First-principles data

W2SeTe3 (P2/m), sheet, 4 layers by rev-vdW-DF2 -> me* 0.50 m_0
LuLiF4(001) surface (I41/a), film 10.5 angstroms in thickness by r²SCAN+SOC -> VBM depth below vacuum 8.32 eV
Ni2Ru5FeCo8 (I-42m) by GGA-PBEsol -> density of states within about 0.4 eV of the Fermi energy 1.456 states/eV per atom, spin polarization near the Fermi level -11.54 %, largest on-site spin moment 1.527 μ_B, energy of mixing ΔE_mix (reference states: Co4Fe3Ni and Co4Ru3Ni, both in space group P-4m2) 12.79 meV per atom
BiY6Se5(010) surface (C2/m), film 12.3 angstroms in thickness by r²SCAN+SOC (remark: doubtful: it includes the strain energy of another functional's geometry) -> specific surface energy 0.90 J/m^2
Pt4Pd3 (Immm), neutral Pd vacancy (next to 2 Pd and 10 Pt), 35-atom cell by r²SCAN+SOC -> density of states within about 0.4 eV of the Fermi energy 1.425 states/eV per atom
MnCrVTi (F-43m) by MACE-MPA-0 (machine-learned potential) -> frequency of the lowest Γ-point optical mode (negative values denote imaginary frequencies) 205.8 cm-1
delafossite AlCuO2 (R-3m), Co dopant on a Cu site (CoCu), 1/16 substitution by r²SCAN+rVV10 (remark: doubtful: it includes the strain energy of another functional's geometry) -> substitution energy 0.50 eV
BiTlLi2Cl6 (R-3) by GGA-PBEsol -> calculated maximum gap around the Fermi energy 3.173 eV, calculated gap between the highest occupied and lowest unoccupied levels 3.173 eV
Ti5Si (Cmmm) by GGA-PBEsol (remark: doubtful: it relaxed to a cell whose proportions differ from the given one's by over 8%) -> V/N 15.6 Å3/atom
Si2GeO6 (Ima2) by r²SCAN -> crystallographic density Dx 3.091 g cm⁻³, mean nearest-neighbour distance 1.626 Å, a 9.105 Å, cell length b 4.863 Å, unit cell dimension c 10.91 Å, mean nearest-neighbour (NN) distance of silicon for a coordination number of 4 1.614 Å
Nb2Cu3O8 (P-1), Ce dopant on a Nb site (CeNb), 1/4 substitution by HSE (remark: not the ground state; doubtful) -> total spin moment per cell 3 μ_B, largest on-site spin moment 0.744 μ_B
Al2Ag2La(100) surface (P4/nmm), film 6.6 angstroms in thickness by HSEsol (remark: doubtful: it includes the strain energy of another functional's geometry) -> specific surface energy 1.29 J/m^2
V2U (Fd-3m) by r²SCAN-L -> density of states within about 0.4 eV of the Fermi energy 1.751 states/eV per atom
WMo2S4Te2 (Cm), sheet, 2 layers by rVV10 -> VBM depth below vacuum 5.07 eV
CuRu4Ta3 (Pmmm), neutral Ru monovacancy (VRu) (next to 2 Cu, 6 Ru and 6 Ta), 32-site supercell, all Δμ = 0 relative to the elemental phases by GGA-PBEsol -> formation energy 2.24 eV
Cr8Mo (I4/mmm) by DFT-LDA (remark: doubtful: it includes the strain energy of another functional's geometry) -> E_f 0.07 eV/atom
Sr3SeTe2(001) surface (Immm), film 20.6 angstroms in thickness by GGA-PBEsol -> specific surface energy 0.61 J/m^2
NbSe2H (R3m) by evGW0@PBEsol -> calculated E_gap 2.11 eV
InAu2Mg3 (P4/mmm) by r²SCAN -> E_f -0.46 eV/atom
AuBa2Si(11-20) surface (R3m), film 6.7 angstroms in thickness by r²SCAN+SOC -> density of states within about 0.2 eV of the Fermi energy 0.527 states/eV per atom
MoNb2Se6 (C2/m) by DFT-LDA (remark: doubtful: the k-mesh, or the interpolation on it, may be too coarse) -> density of states within about 0.2 eV of the Fermi energy 0.329 states/eV per atom
delafossite GaCuO2 (R-3m), Te dopant on a Cu site (TeCu), Te doping level: 14.3% by GGA-PBEsol (remark: doubtful) -> total spin moment per cell 0.256 μ_B, largest on-site spin moment 0.044 μ_B
ZnCsAs(11-20) surface (P-6m2), film 10.6 angstroms in thickness by r²SCAN+SOC -> VBM depth below vacuum 3.40 eV
Pd3Ba2As3 (Immm), neutral As monovacancy (VAs) (3-fold site), cell size N_atoms = 32 by GAM -> density of states within about 0.4 eV of the Fermi energy 0.372 states/eV per atom